First-principles data

1. GeS₂ with an amorphous structure, one Xe atom, static geometry at the minimum-energy site of one simulation cell, centre 3.71 Å from the closest atom of the guest-free glass, closest contact Xe···S = 3.74 Å: r2SCAN+rVV10 (remark: a learned potential made the glass) Bader topological charge of Xe 0.02 e, maximum displacement magnitude among the glass matrix atoms 0.08 Å, deformation energy of the glass 0.00 eV